Simulation summary

Crystal & Space group & System & Method & Remark & Result \\
\hline
triclinic Mg2V2O7 & - & Mo_V, site 2i at 0.46 0.15 0.36 & r2SCAN with HSE06 band edges & further charges may be stable & charge-state transition level (+1/0) under the CBM 1.05 eV \\
VFe14Al intermetallic & Cmmm & - & r2SCAN+SOC & - & magnetocrystalline anisotropy coefficient 0.30 MJ/m³; MAE 0.023 meV per magnetic atom; μ₀H_K 0.36 T; magnetic hardness parameter κ 0.30; upper bound on (BH)_max 487 kJ/m³ \\